Computed values

## In3 Se4 (R-3m)
vdW-DF3-opt2 results
formation energy: -0.50 eV per atom

## Co2 Ru1 Sn2 (Pmma)
DFT-r2SCAN results
formation energy: 0.12 eV per atom

## O28 Rh1 Si8 Ti7 (C2)
r2SCAN+U results
formation energy: -3.00 eV per atom

## O32 Sn3 Sr24 Zr1 (Pm-3m)
r2SCANh results
formation energy: -2.88 eV per atom